Simulation summary

formula & symmetry & case & method & remark & result \\
\hline
zinc and tin co-doped GaN, hexagonal BN-like polymorph with planarity enforced, 25% and 25% of cation sites respectively & - & fully relaxed Ga$_{24}$Zn$_{12}$Sn$_{12}$N$_{48}$ supercell, one special quasi-random structure & r2SCAN meta-GGA & not checked against measurements & cell length a 3.414 Å; c-axis lattice parameter 4.843 Å \\
amorphous In-Ga-Zn oxide (In:Ga:Zn = 1:3:6) & - & Zn atom (neighbours O at 1.90, 1.96 and 1.98 Å; nearest metal Zn at 2.69 Å; 1.9 Å from the defect) at an O vacancy holding one H (charge 0; as H on metal; the missing O was bonded to 1 Ga and 3 Zn; nearest metals Zn at 1.5 Å, Zn at 1.9 Å, Zn at 2.3 Å, Ga at 2.5 Å and In at 3.6 Å) & r2SCAN meta-GGA & a learned potential made the glass; it may ionize in a larger cell; this form is never the stable one in HSE06 & s-like net spin within the atom's PAW radius 0.052 electrons; p-electron spin moment of the atom within its PAW sphere 0.057 electrons; n$_{d}$↑ − n$_{d}$↓ in the atom's PAW sphere 0.014 electrons \\
monoclinic HfO2 & P21/c & Ba on Hf's site next to interstitial H, net spin 1 μB at charge -2 and 0 μB at charge -3 & DD-r2SCAN & one charge is never the lowest (negative U); such values missed their lab check & vertical emission energy for radiative electron capture at charge state -2 1.53 eV; vertical electron photoionization energy of the defect in charge state -3 5.14 eV \\
wurtzite Al0.67Sc0.33N with As on 8.33% of the anion sites & - & stress-free, one quasi-random Al32Sc16N44As4 cell, single domain & DFT (PBEsol) & the same calculation in r2SCAN+rVV10 missed its lab check & piezoelectric strain coefficient d$_{33}$ 12.4 pm/V; piezoelectric strain coefficient d$_{31}$ -4.8 pm/V; piezoelectric strain coefficient d$_{15}$ -3.2 pm/V; effective piezoelectric coefficient d33,f of a clamped film along c 7.83 pm/V \\